compound	symmetry	case	functional	remark	result
α-Al2O3	R-3c	Na incorporated on the Al sublattice, charge -1, spin 1/2, about C1 symmetry, nucleus: O with 3 Al at 1.87 to 1.96 Å and 1 Na at 2.10 Å, with the most spin	r2SCAN on HSE06 geometries	in a test radical the isotropic part was over 25% off the all-electron value	isotropic ¹⁷O hyperfine coupling a -79.8 MHz; axial ¹⁷O hyperfine coupling b (A∥ = a + 2b) -93.3 MHz
C dangling bond (backed by three Si, a C adatom over a second-layer C) near the interface of SiO2 on the polar faces of 4H-SiC (model 2)	-	0.5 Å into the amorphous SiO2 from interface 1, the Si face, (0001), of 4H-SiC against SiO2, total charge 0, reaction: C• + H2 → C-H + H	r2SCAN+rVV10 + transition-state theory with a kT/h prefactor	one path at one site in one model; the released atom ends up bonded, not free; the same calculation in HSE06 missed its lab check	log10 of the zero-point-corrected forward rate per second (at 125 °C) 11.0; log10 of the zero-point-corrected forward rate per second (at 400 °C) 12.0; log10 of the zero-point-corrected reverse rate per second (at 125 °C) -21.2; log10 of the zero-point-corrected reverse rate per second (at 400 °C) -7.0
Ru	Fm-3m	uniaxial tension along [111] superimposed on a constant hydrostatic tensile stress of 2 GPa, other stress components relaxed, stress and strain relative to the hydrostatic state	PBEsol	past the first instability in r2SCAN	true tensile stress (at 5% tensile strain) 26.2 GPa; true tensile stress (at 7.5% tensile strain) 35.8 GPa; true tensile stress (at 10% tensile strain) 43.1 GPa; true tensile stress (at 12.5% tensile strain) 48.1 GPa; true tensile stress (at 15% tensile strain) 51.2 GPa; true tensile stress (at 17.5% tensile strain) 52.6 GPa
pristine (001) facet of monoclinic-phase ZrO2	-	ordered monolayer of the carboxylic acid C9H18O2 (R-COOH → RCOO* + H*, R = octyl, H* on a surface anion)	BEEF-vdW on rev-vdW-DF2 geometries	this kind of calculation missed its lab check; at one density or more, includes a rearrangement of the surface	packing density with the lowest energy per molecule (out of 2.48 and 3.73) 2.48 molecules/nm²
amorphous InGaZnO4	-	Zn atom (bonded to 4 O; 3.84 Å from the defect) at an O vacancy (charge +2; the missing O was bonded to 1 In, 1 Ga and 2 Zn; nearest metals Zn at 2.2 Å, Zn at 2.4 Å, Ga at 2.5 Å, In at 2.6 Å and Ga at 3.5 Å)	r²SCAN	not checked against measurements; a learned potential made the glass; without the cell's charged background, about 0.2 eV higher per unit of positive charge; with the core hole its sign may differ	initial-state Zn 1s binding-energy shift (relative to its element's mean in the defect-free film) 0.05 eV; initial-state Zn 1s binding-energy shift (relative to the same atom without the defect) 0.01 eV
non-crystalline In–Ga–Zn oxide with [In]:[Ga]:[Zn] = 3:1:1	-	In atom (bonded to 6 O and 1 H; to 6 O without the defect; 2.11 Å from the defect) at an O vacancy with one H 2.8 Å away (charge -1; as H on metal; the missing O was bonded to 3 In; the metals nearest to the vacant site are In at 1.6 Å, In at 1.8 Å, In at 2.3 Å, In at 3.2 Å and Ga at 3.6 Å)	LAK on r2SCAN geometries	such values missed their lab check, which had only other elements; a learned potential made the glass; it may ionize in a larger cell; metals trap two of the electrons, and in HSE06 such forms are almost never as stable as charge +1	quadrupole coupling C_Q of ¹¹⁵In 199 MHz
non-crystalline HfO2 carrying 6.7 fluorine atoms per nm² of surface	-	surface Hf atom (bonded to 3 O and 3 F, and to O of the adsorbate; 2.7 Å below the adsorbate-free surface's top heavy atom) beside intact adsorbed CO2, coverage 0.84 × 10¹⁴ cm⁻²	HSE06 ΔSCF on r2SCAN+rVV10 geometries	its lab check passed, but had no case like this; one small patch, and a learned potential made the glass; the surface is metastable, as it has a lower form; a bond of the surface opens; less sure for a transition metal in a compound	core-level Hf 4f7/2 binding-energy shift (relative to the substrate's own line) 0.90 eV
Mg at the Σ13 (510)[001] symmetric tilt grain boundary in fcc Cu	-	substituting for Cu, 3.07 solute atoms per nm²	PBEsol + Landauer transport	the same calculation in r2SCAN missed its lab check on pure metals' clean boundaries; may not be converged	specific resistance added to the clean boundary's 0.013 fΩ m²; specific resistance 0.125 fΩ m²; mean electron reflection probability 12.4 %; Landauer conductance per area 0.9928 ×10¹⁵ S/m²
electrode reaction [As(C6H4O2)(OH)4]⁻ + 2 H⁺ + 2 e⁻ = [AsO(C6H4O2)]⁻ + 3 H2O in water	-	ligand, in any protonation state: catecholate	r2SCAN-D4/SMD//B3LYP-D4 with 12 explicit outer waters	the method's mean absolute error on like measurements is 0.30 V	standard reduction potential vs SHE 0.32 V
non-crystalline In–Ga–Zn oxide with [In]:[Ga]:[Zn] = 1:3:2	-	Zn atom (bonded to 4 O at 1.89 to 2.11 Å), defect-free, melt-quenched sample 8	r2SCAN with semicore states	such values missed their lab check; a learned potential made the glass	quadrupole coupling C_Q of ⁶⁷Zn -23.9 MHz
polar orthorhombic (Pca21) HfO2 with Lu on 6.25% of the cation sites and compensating vacancies on 1.56% of the O sites	-	(001) film at -2% biaxial strain, one quasi-random Hf30Lu2O63 cell	r2SCAN+rVV10	-	effective coordination number of Lu 6.3; mean bond length of Lu 2.196 Å; effective coordination number of Hf 6.7; mean bond length of Hf 2.113 Å; effective coordination number of O 3.4; mean bond length of O 2.115 Å
gaseous TeH(OtBu)	-	name: (tert-butoxo)hydridotellurium	binary-encounter-Bethe (BEB) theory on Hartree-Fock orbitals with an ωB97M-V threshold	this method missed its lab check	peak total electron-impact ionization cross section 16.9 Å²
the reaction Mo((CH3)3CN)2Cl2* → Mo((CH3)3CN)Cl2* + (CH3)3CN* on Mo(110) precovered with 2.3 (CH3)3CN per nm²	-	1.75 nm² cell	r2SCAN+rVV10//rev-vdW-DF2	the same calculation in rev-vdW-DF2 missed its lab check on clean surfaces' barriers; it may split as it lands; the barrier may be too high, as the path starts above the reactants' lowest state	activation barrier from the adsorbed reactant 1.55 eV
one additional H atom incorporated in an amorphous Ta4N matrix	-	mean of all supercells, at the rate-limiting saddle of the lowest-barrier percolating path	r²SCAN	a learned potential made the glass	distance from H to the nearest host atom 1.84 Å; coordination number of H 3.3
antipolar orthorhombic (Pbca) Hf0.5Zr0.5O2 with Sr on 6.25% of the cation sites and compensating vacancies on 3.12% of the O sites	-	clamped to the polar phase's (001) plane at 0% biaxial strain, in its own lowest orientation, one quasi-random Hf15Zr15Sr2O62 cell	HSE06 on r2SCAN+rVV10 geometries	not checked against measurements	highest filled level relative to the polar Pca21 film's (aligned at the anions) -0.11 eV; lowest empty level relative to the polar Pca21 film's (aligned at the anions) 0.23 eV
a-Ga-Zn-O (cation ratio Ga:Zn = 1:1)	-	O atom (bonded to 1 Ga and 2 Zn; to 2 Ga and 2 Zn without the defect; 1.96 Å from the defect) at an O vacancy (charge +2; the missing O was bonded to 4 Zn; nearest metals Zn at 1.8 Å, Zn at 2.1 Å, Zn at 2.4 Å, Zn at 2.5 Å and Ga at 3.0 Å)	r²SCAN	not checked against measurements; a learned potential made the glass; without the cell's charged background, about 0.2 eV higher per unit of positive charge; with the core hole its sign may differ	initial-state O 1s binding-energy shift (relative to its element's mean in the defect-free film) -0.01 eV; initial-state O 1s binding-energy shift (relative to the same atom without the defect) 0.02 eV